## TiSi (titanium silicide) (Cmmm), Ta incorporated on the Ti sublattice (TaTi), site fraction 1/16
DFT-r2SCAN results
DOS near EF (about ±0.4 eV): 0.544 states/eV per atom

## ordered Hf0.5Ti0.5Ge0.5Si1.5(100) surface (C2), 8.7 Å thick layer
DFT (LDA) results
remark: doubtful
DOS near EF (about ±0.2 eV): 0.494 states/eV per atom

## ZrMoPt4Si6 (zirconium molybdenum platinum silicide) (Pm), neutral Pt vacancy (VPt) (site 1 of 4), 24-atom supercell
DFT-PBEsol results
average outward displacement of the defect's nearest neighbors: -0.009 Å
max. displacement of host atoms: 0.117 Å

## ordered Ta0.5Nb0.5SiC2 (P3m1), Ga incorporated on the Si sublattice (GaSi) (site 1 of 2), site fraction 1/8
r²SCAN+SOC results
DOS near EF (about ±0.4 eV): 0.317 states/eV per atom

## Hf2TiCN2 (P3m1), Si incorporated on the C sublattice (SiC), site fraction 1/4
optB88-vdW results
DOS near EF (about ±0.4 eV): 0.298 states/eV per atom

## Ru3IrO8 (ruthenium iridium oxide) (Pmmm)
DFT-PBE results
E_form: -1.0 eV atom⁻¹

## Sn(111) surface (Fm-3m), 8.2 Å thick layer
DFT (LDA) results
remark: doubtful: it includes the strain energy of another functional's geometry
specific surface energy: 0.5 J m⁻²
lab value: Sn (phase not stated): mean surface energy = 0.685 J/m² (at high temperature, zero creep)

## In2GaAl2Sb5 (Imm2), (100) surface, 6.8 Å film
DFT (LDA) results
ionisation energy: 5.0 eV

## MnAu2Al (Fm-3m), (110) surface, 9.0 Å film
RPBE results
DOS near EF (about ±0.2 eV): 0.462 states/eV per atom
spin polarization near the Fermi level: -28.87 %
largest atomic spin magnetic moment: 4.057 Bohr magnetons

## LiO (lithium oxide) (P-62m), neutral interstitial Li (Li_i), 36-atom supercell
DFT-PBEsol results
total spin magnetic moment of the cell: 1 Bohr magnetons
largest atomic spin magnetic moment: 0.153 Bohr magnetons

## ZrPtS2Se2 (Pm), 2D form, layer number N = 1
r²SCAN+D3(BJ) results
E_form: -0.9 eV atom⁻¹

## AlBN2 (P3m1), (11-20) surface, 12.8 Å film
DFT-r2SCAN results
ionisation energy: 4.6 eV

## GaAlO3 (R-3), neutral Ga vacancy, 40-atom cell, from the pure elements
DFT-PBE results
remark: doubtful: it includes the strain energy of another functional's geometry
E_form: 8.6 eV

## ordered In0.8Ga0.2As0.4Sb0.6 (Cm), neutral Ga on the Sb site (GaSb) (site 3 of 3), 30-site supercell, all Δμ = 0 relative to the elemental phases
DFT-r2SCAN results
remark: doubtful
E_form: 1.4 eV

## 2H-VS2 (P63/mmc)
PBE+D3(BJ) results
magnetic moment: 0.3 μ_B/atom

## ordered Mg0.5Cd0.5Te(11-20) surface (P3m1), 4.5 Å thick layer
DFT (LDA) results
average distance from each atom to its closest neighbor: 2.709 Å
film thickness (nucleus to nucleus): 2.773 Å
closest atom–atom distance: 2.703 Å

## Al, (111) film, about 9 Å thick
DFT-r2SCAN results
WF: 4.1 eV

## CaMn2P2 (calcium manganese phosphide) (P-3m1), (11-20) face, 7.5 Å thick layer
DFT-PBEsol results
average distance from each atom to its closest neighbor: 2.346 Å
film thickness (nucleus to nucleus): 5.667 Å
closest atom–atom distance: 2.223 Å

## Hf3CoRu2B3 (hafnium cobalt ruthenium boride) (Amm2)
DFT-r2SCAN results
remark: doubtful: the average over energy may be far from the value at the Fermi level itself, and can even change the other way
DOS near EF (about ±0.4 eV): 0.268 states/eV per atom

## tetragonal gamma-LiAlO2(001) surface, 7.9 Å thick layer
DFT-PBE results
E_vac − E_CBM: 2.5 eV

## CaPd2Si2 (calcium palladium silicide) (I4/mmm), (100) face, 6.2 Å thick layer
MACE-MPA-0 (machine-learned potential) results
specific surface energy: 1.0 J m⁻²

## Ti5CN4 (I4/m), Mo substituting for Ti (next to 2 C and 4 N), 1 in 15
DFT-PBE results
unit-cell parameter a: 6.752 Å
length of lattice vector c: 4.267 Å
average nearest-neighbor distance at the 6-coordinate dopant site: 2.179 Å
relative change in volume per atom: 0.248 %

## Pb2SSe (Pmn21)
MACE-MPA-0 (machine-learned potential) results
E_form: -0.6 eV atom⁻¹

## ordered InSe0.5S0.5 (Cm), 2D form, layer number N = 1
PBE+D3(BJ) results
average distance from each atom to its closest neighbor: 2.569 Å
height difference Δz between the highest and lowest atoms: 5.475 Å
unit-cell parameter a: 3.951 Å
lattice parameter b: 6.833 Å